DFT results

Within HSE06, interstitial H in CuAu-I ordered InGaAs2 (P-4m2) (an ordered alloy, in its lowest form at each charge) (remark: not checked against measurements) is found to have a relaxation volume in charge state +1 with the Fermi level at the valence band maximum of 15.1 Å3, a relaxation volume in charge state +1 with the Fermi level at the conduction band minimum of 31.7 Å3, a formation energy shift per percent of tensile biaxial (001) strain, q = +1, at EF = EV of -111 meV/%, a minimum strain derivative of the defect formation energy over orientations, uniaxial tension along [100] of the tetragonal cell, charge state +1, Fermi level at the VBM of -76 meV/% and an upper limit over orientations of the formation energy vs. tensile strain slope, [100] uniaxial stress in the tetragonal setting, charge +1, Fermi energy at the valence band edge of -33 meV/%.
the gas-phase reaction HfBr2 → HfBr + Br was studied in a collision-limit estimate on CCSD(T)//PBE0-D3(BJ) (remark: not checked against measurements; spin-orbit coupling is treated only roughly), where its upper-limit estimate of log10(k∞ / s⁻¹) at T = 200 °C equals -34.1, its upper-limit estimate of log10(k∞ / s⁻¹) at T = 300 °C equals -25.3 and its upper-limit estimate of log10(k∞ / s⁻¹) at T = 400 °C equals -19.1.
Within rev-vdW-DF2, the dissociation of adsorbed BH2Br into adsorbed BH2 and Br on W(110) is found to have a r(B···Br) of the scissile bond in the transition structure of 2.33 angstrom, an imaginary frequency of the transition state (magnitude, rigid slab) of 122 cm⁻¹, a net adsorbate charge at the transition state from Bader analysis of -0.90 e and a ZPE correction to Ea,fwd of -0.04 eV.
adsorbed atomic B on Si-terminated IrSi(011) (cell with b < a < c) was studied in RPBE//rev-vdW-DF2 (remark: the same calculation in rev-vdW-DF2 missed its lab check), where its formation energy referenced to gas-phase BH3 and H2 equals -0.01 eV.
the gas-phase reaction InMe2Cl + NH3 → InMeCl(NH2) + CH4 was studied in r2SCAN-D4//PBE0-D3(BJ) (remark: not checked against measurements; the barrier from the reactants' complex may be much higher), where its single-step enthalpy of the transition state relative to separated reactants at 298 K equals 67.5 kJ/mol.
Within r2SCAN, an In atom (neighbours O at 2.11, 2.14, 2.30, 2.35, 2.39 and 2.56 Å; nearest metal Ga at 3.03 Å; 2.07 Å from the defect) at an O vacancy (charge +1; the missing O was bonded to 2 In and 1 Ga; nearest metals Ga at 1.7 Å, In at 2.0 Å, In at 2.1 Å, In at 3.1 Å and Ga at 3.2 Å) in a-In–Ga–Zn–O with cation ratio In:Ga:Zn = 4:2:3 (remark: a learned potential made the glass; this form is never the stable one in HSE06) is found to have a Ns↑ − Ns↓ in the atom's PAW sphere of 0.034 electrons, a p component of the local spin magnetization in the PAW sphere of 0.035 electrons and a d-orbital spin population in the atom's PAW sphere of 0.009 electrons.
Within r2SCAN on r2SCAN+rVV10 geometries, an Al atom (bonded to O and 2 C, and to O of the surface) of intact adsorbed AlMe2(OiPr) on amorphous HfO2 with 6.7 OH per nm² (coverage 0.84 per nm²) (remark: one small patch, and a learned potential made the glass) is found to have a ground-state Bader charge of Al of 2.36 e, a final-state partial charge on Al from Bader analysis, including the charge of the core hole of 2.56 e and a Bader electron gain ΔN of the adsorbate in response to core ionization (overestimates the transferred charge) of 0.20.
Within ωB97M-V//ωB97X-D3(BJ), the gas-phase dissociation NbO2Br⁺ → NbO2 + Br⁺ (remark: not checked against measurements) is found to have a ΔE of dissociation at 0 K of 5.11 eV.
the surface step Ti(C2H5)Cl3* + H* ⟶ TiCl3* + C2H6* on Al3Ti(110) terminated by Al was studied in r2SCAN+rVV10//rev-vdW-DF2 (remark: this method puts whole depositions too far uphill; may include the slab's own magnetism), where its energy change of the surface reaction, each species adsorbed on its own equals -0.26 eV.
the gas-phase reaction In(NEt2)3 + H2S → In(NEt2)2(SH) + HNEt2 was studied in PBE0-D3(BJ) (remark: not checked against measurements), where its ΔrH(298 K) equals -89.9 kJ/mol and its entropy of reaction at 298 K and 1 bar equals 36 J/(mol K).
Atomic fluorine adsorbed on the (111) surface of copper (Fm-3m) (unreconstructed (557) vicinal, 12.4 Å wide terraces bounded by close-packed A steps (square microfacets), F in mid-terrace hcp hollows with 3 bonds to terrace Cu, adsorbates 7.6 Å apart parallel to the steps) was studied in PBEsol (remark: not checked against measurements), where its energy relative to the most stable terrace site equals 0.05 eV.
Within ωB97X-D3(BJ), the transition state of the gas-phase reaction Si(CH3)2(N(CH3)2)2 + Si(CH3)(OSiH3)3 → Si(CH3)3(N(CH3)2) + Si(OSiH3)3(N(CH3)2) (singlet path; second reactant: a molecular model of a methyl; surface modeled: a low-k organosilicate) is found to have an imaginary frequency ν‡ (absolute value) of 240 cm⁻¹ and a Hirshfeld charge of the first reactant fragment of 0.15 e.
A free-standing (110) nanofilm (thickness 1.34 nm) of molybdenum (Im-3m) (6-atomic-layer-thick film) was studied in r2SCAN, where its separation of atomic planes 1 and 2 from the top after relaxation equals 2.123 angstrom, its separation of atomic planes 2 and 3 from the top after relaxation equals 2.245 angstrom and its separation of atomic planes 3 and 4 from the top after relaxation equals 2.238 angstrom.
Ni-site Mg in the Σ5 (310)/[001] symmetric tilt GB of NiAl with the CsCl structure (3.86 solutes per nm² of boundary) was studied in PBEsol + Landauer transport (remark: the same calculation in r2SCAN missed its lab check on pure metals' clean boundaries; the solute changed the boundary's structure; may not be converged), where its ΔRA relative to the clean boundary equals 0.317 fΩ m², its specific resistance equals 0.873 fΩ m², its average reflection probability R equals 46.8 % and its Landauer conductance per unit area equals 0.5356 ×10¹⁵ S/m².
Within r2SCAN, P6_3mc GaN ((0001) film, -1% biaxial strain, homogeneous polarization switching via the h-BN-like structure) (remark: the same calculation in r2SCAN+rVV10 missed its lab check; real films switch at far lower fields) is found to have an intrinsic coercive field for forward switching, from the steepest slope of the energy path of 50.1 MV/cm and an intrinsic coercive field from max. dE/dP along the path, backward switching of 50.1 MV/cm.
Within ωB97M-V//ωB97X-D3(BJ), the complexed product pair [Si(OCH3)3(CH2CH2CH2)···Si(OH)(OSiH3)3] from the reaction of Si(OCH3)3(CH2CH2CH3) with Si(O)(OSiH3)3 in the gas phase (doublet; second reactant: a molecular model of a non-bridging oxygen, which is an Si-O radical; surface modeled: silica) (remark: not checked against measurements) is found to have a ΔH(298 K) relative to separated reactants of -138.3 kJ/mol.
Within r2SCAN+rVV10, the reaction WF6 → WF5* + F* (dissociative adsorption) on O(2×2)/Ru(0001) (θ = 0.25 ML, hcp hollow) (1.01 nm² simulation cell) (remark: not checked against measurements) is found to have a binding energy before reaction (negative if bound) of -0.93 eV, a reaction energy with the separated reactants as the zero of energy, to the product of -1.02 eV and a product energy referenced to the separated reactants, at the energetically preferred site found of -1.40 eV.
Within RPBE, rhodium on the aluminum site in B2 ruthenium monoaluminide (Pm-3m) (remark: not checked against measurements) is found to have an isotropic elastic dipole (positive for lattice expansion) of 2.5 eV.
Within RPBE//rev-vdW-DF2, CH3N(C)CH2C(CH)O adsorbed on the Ni (111) facet (remark: the same calculation in rev-vdW-DF2 missed its lab check) is found to have a formation energy relative to CH4(g), NH3(g), H2O(g) and H2(g) of 8.09 eV.
Within harmonic transition-state theory on r2SCAN+rVV10//rev-vdW-DF2, *BHN(C(CH3)(NCH3))(CH3) → *Me-amd + *BH over Rh(111) (Me-amd: N,N'-dimethylacetamidinate) (remark: the same calculation in rev-vdW-DF2 missed its lab check on barriers; only an estimate, as no saddle converged; the slab's lower magnetic state isn't used) is found to have a decadic logarithm of the forward rate coefficient in s⁻¹ at 200 °C of 4.7, a decadic logarithm of the forward rate coefficient in s⁻¹ at 300 °C of 6.4, a decadic logarithm of the forward rate coefficient in s⁻¹ at 400 °C of 7.6 and a log10 of the reverse rate constant in s⁻¹ at 300 °C, per site at unit coverages of 8.4.
Within r2SCAN+rVV10, a gain peak (mostly the antisymmetric Si-O stretch of O bonded to two Si) in the infrared difference spectrum (after less before, reacting groups only, field normal to the surface, 20 cm-1 line width) of the step O-H* + SiMe3Cl → O-SiMe2Cl* + CH4 on amorphous SiO2 with 4.1 OH per nm² (1.5 nm² cell) (remark: such values missed their lab check in r2SCAN+rVV10; one small patch, and a learned potential made the glass; the product may have lower forms) is found to have a harmonic frequency of 1146 cm⁻¹.
layered hexagonal Al0.75Sc0.25N alloyed with Ga (33.3% of the cation sublattice), flat layers imposed (zero pressure, one Al20Ga16Sc12N48 SQS) was studied in HSE06 on r2SCAN+rVV10 geometries (remark: this method missed its lab check), where its calculated VBM–CBM gap (counting any defect levels) equals 3.27 eV.
The reaction O-H* + SiHCl3 → O-SiHCl2* + HCl (first ligand exchange) on amorphous InGaZnO4 with 6.9 OH per nm² (1.16 nm² cell) was studied in HSE06-D3(BJ)//r2SCAN+rVV10 (remark: r2SCAN+rVV10 missed its lab check on barriers; a higher saddle may lie on the way; one patch of a glass that a learned potential made), where its ΔE‡ relative to separated reactants equals -0.92 eV and its reverse activation barrier Ea,r with respect to the adsorbed products equals 0.36 eV.
gaseous InCl(OiPr) (name: chloro(isopropoxo)indium) was studied in ωB97M-V//ωB97X-D3(BJ), where its energy of the relaxed anion relative to the anion at the neutral geometry equals -0.69 eV.